Simulation summary

An ordered monolayer of the thiol C12H10S (R-SH → RS* + H*, R = biphenyl-4-yl, H* on a surface anion) on pristine anatase TiO2(101) (molecules packed at 3.45 per nm², 2 to a cell) was studied in rev-vdW-DF2 (remark: protons moved, so the layer isn't quite the equation's product), where its ⟨N_bonds⟩ (molecule–surface) equals 1 per molecule and its mean bond length between adsorbate S and surface Ti equals 2.59 angstrom.
An ordered monolayer of the carboxylic acid C13H10O2 (R-COOH → RCOO* + ½ H2, R = biphenyl-4-yl) on bare Mo(110) (4.77 molecules per nm², 2 per cell) was studied in rev-vdW-DF2, where its ⟨N_bonds⟩ (molecule–surface) equals 2.5 per molecule and its mean bond length between adsorbate O and surface Mo equals 2.19 angstrom.
An ordered monolayer of the thiol C12H10S (R-SH → RS* + ½ H2, R = biphenyl-4-yl) on clean Cu(111) (molecules packed at 3.64 per nm², 1 to a cell) was studied in rev-vdW-DF2 (remark: without the metal adatoms that real thiolates bind), where its ⟨N_bonds⟩ (molecule–surface) equals 3 per molecule and its mean bond length between adsorbate S and surface Cu equals 2.41 angstrom.